Relaxed structures from a DFT study of these cases:
- a Ge dangling bond (backed by three O) with added Cl near the interface of GeO2 on Ge(001)
- a Ge dangling bond (backed by three O) near the interface of GeO2 on Ge(001)

They can include metastable forms and reference structures, such as a clean host or a free molecule. Learned potentials proposed many of the starting structures, and made any amorphous part.

A periodic cell (ClGe124H5O63), relaxed in r2SCAN:
193
Lattice="11.3532 0 0 0 11.3532 0 0.4811 -0.3806 28.5721" pbc="T T T"
O 1.222 1.025 0.092
O 4.981 4.898 0.105
H 4.536 9.262 0.123
O 5.865 0.769 0.498
O 3.151 2.86 0.846
O 8.503 8.259 0.876
H 11.217 5.543 1.072
Ge 7.292 1.486 1.277
Ge 2.094 7.458 1.284
Ge 9.724 9.484 1.313
Ge 1.983 1.697 1.544
Ge 4.291 4.064 1.513
Ge 10.231 4.446 1.481
Ge 3.932 9.186 1.504
Ge 7.432 7.102 1.753
Ge 0.224 8.428 2.621
Ge 8.617 11.244 2.634
Ge 3.106 11.2 2.732
Ge 0.177 2.824 2.777
Ge 5.952 2.836 2.823
Ge 2.97 5.666 2.773
Ge 5.742 8.37 2.94
Ge 8.789 5.605 3.048
Ge 10.08 1.301 4.092
Ge 1.545 9.899 4.144
Ge 4.534 1.295 4.165
Ge 1.567 4.244 4.218
Ge 7.213 9.908 4.181
Ge 7.286 4.194 4.333
Ge 4.401 6.921 4.33
Ge 10.254 7.085 4.263
Ge 3.041 2.752 5.536
Ge 0.133 -0.071 5.582
Ge 8.717 2.706 5.62
Ge 2.96 8.442 5.604
Ge 8.706 8.493 5.566
Ge 5.877 -0.065 5.677
Ge 0.218 5.625 5.706
Ge 5.838 5.563 5.737
Ge 1.589 1.352 6.967
Ge 10.116 4.162 7.037
Ge 7.297 7.056 7.014
Ge 4.413 9.845 7.022
Ge 10.091 9.872 7.048
Ge 7.303 1.33 7.085
Ge 4.414 4.117 7.081
Ge 1.618 7.03 7.106
Ge 2.986 -0.076 8.403
Ge 0.195 2.747 8.439
Ge 8.681 5.601 8.419
Ge 5.854 8.437 8.443
Ge 8.695 -0.088 8.506
Ge 5.855 2.725 8.484
Ge 3.025 5.576 8.496
Ge 0.151 8.433 8.467
Ge 7.273 4.194 9.85
Ge 1.597 9.853 9.845
Ge 4.397 1.308 9.861
Ge 10.142 1.334 9.888
Ge 1.587 4.149 9.898
Ge 4.467 7.002 9.886
Ge 10.079 6.994 9.873
Ge 7.249 9.842 9.902
Ge 8.712 2.797 11.248
Ge 0.199 -0.117 11.289
Ge 5.781 -0.108 11.289
Ge 3.014 2.723 11.313
Ge 5.856 5.561 11.307
Ge 11.496 5.569 11.284
Ge 3.027 8.444 11.26
Ge 8.663 8.401 11.308
Ge 7.212 1.399 12.575
Ge 1.592 7.01 12.631
Ge 1.619 1.264 12.732
Ge 4.424 4.155 12.737
Ge 7.244 6.976 12.739
Ge 10.125 9.816 12.692
Ge 10.105 4.163 12.75
Ge 4.389 9.836 12.769
Ge 8.618 -0.033 13.904
Ge 5.859 2.726 14.14
Ge 11.553 2.682 14.102
Ge 2.956 5.596 14.08
Ge 11.579 8.374 14.118
Ge 8.684 5.6 14.172
Ge 5.786 8.371 14.151
Ge 2.991 -0.121 14.266
Ge 7.311 9.858 15.335
Ge 10.045 1.244 15.403
Ge 1.614 4.12 15.497
Ge 4.529 1.256 15.632
Ge 7.258 4.166 15.576
Ge 4.272 7.011 15.598
Ge 10.189 6.952 15.577
Ge 1.55 9.767 15.701
Ge 9.166 8.927 16.583
Ge 10.893 10.747 16.718
Ge 8.915 2.87 16.828
Ge 3.341 3.021 16.878
Ge 11.339 5.239 16.922
Ge 5.627 5.456 16.879
Ge 6.001 11.116 16.916
Ge 2.921 8.357 17.232
O 10.082 4.07 17.36
O 4.49 4.233 17.516
H 6.869 0.599 17.855
O 6.361 6.413 18.196
O 8.404 8.761 18.187
O 2.563 2.391 18.349
H 0.569 5.557 18.276
O 10.868 0.124 18.351
O 8.393 2.184 18.395
Ge 4.633 9.7 18.359
O 2.056 7.33 18.465
O 3.794 11.036 19.196
O 10.649 7.391 19.389
O 6.597 3.886 19.614
O 5.454 8.751 19.629
O 1.125 9.587 19.645
Ge 6.318 7.234 19.744
Ge 9.194 8.347 19.69
Ge 0.973 7.848 19.763
Ge 8.14 3.066 19.872
Ge 11.144 10.694 19.879
Ge 2.541 2.976 19.984
O 3.644 4.32 20.218
O 0.955 3.593 20.305
O 9.507 4.054 20.275
O 7.909 7.472 20.474
O 9.735 9.822 20.475
Ge 5.314 4.464 20.683
Ge 3.885 0.209 20.837
O 0.359 0.604 20.913
O 5.56 6.17 20.936
O 2.993 1.695 21.096
O 5.556 0.585 21.225
O 7.918 1.998 21.251
Ge 10.898 3.805 21.31
O 1.4 7.314 21.361
O 3.383 10.28 21.894
Ge 6.371 1.897 22.02
O 5.471 3.423 22.108
O 10.992 5.268 22.184
O 10.64 2.563 22.515
Ge 11.316 0.962 22.575
O 5.653 8.613 22.676
Ge 0.56 6.609 22.763
O 10.252 -0.302 23.046
Ge 4.262 9.551 23.214
O 10.685 7.642 23.449
O 1.419 0.961 23.567
H 4.153 2.923 23.611
O 6.531 1.539 23.714
O 7.755 6.531 23.738
O 1.867 6.079 23.818
Ge 6.203 7.351 23.824
O 4.793 6.245 23.956
O 3.085 8.575 24.039
O 8.679 8.967 24.177
O 3.866 2.298 24.313
O 4.558 10.836 24.391
Ge 3.252 6.902 24.532
Ge 9.281 7.185 24.533
Ge 9.709 10.29 24.525
Ge 5.239 1.014 24.732
Ge 2.004 2.034 24.788
O 1.094 3.482 24.853
O 10.298 5.598 25.009
O 6.056 8.313 25.28
O 11.139 9.848 25.434
Cl 8.827 0.512 25.643
Ge 11.292 4.479 25.874
O 2.611 1.137 26.121
O 5.861 1.072 26.336
O 3.131 6.766 26.271
O 8.78 7.504 26.273
Ge 7.163 8.121 26.61
O 10.355 3.206 26.659
Ge 11.567 9.242 26.992
O 1.081 4.986 27.129
O 11.722 7.515 27.079
O 1.895 9.722 27.093
Ge 2.601 -0.084 27.368
Ge 1.822 6.561 27.443
O 6.997 9.723 27.365
Ge 5.918 -0.256 27.518
O 6.357 6.865 27.534
O 8.079 4.471 27.631
O 4.217 10.757 27.717
Ge 9.394 3.398 28.123
O 10.601 9.843 28.317
O 8.7 1.815 28.52
Ge 6.93 5.501 28.488
